Mg4FrP3 [P4/mmm, #123] by r2SCAN+rVV10 shifted to the HSE06 gap -> n(E ⊥ c) at 589 nm 2.74, index of refraction for c-polarized light (589 nm) 2.71
Pu2AgRb3S6 [C2/m, #12] by r2SCAN+rVV10 shifted to the HSE06 gap -> real part of the refractive index at 589 nm with the electric field 18° off the a axis 2.14, refractive index for 589 nm light polarised parallel to the b-axis 2.53, 589 nm refractive index for polarization 35° off the c-axis 2.26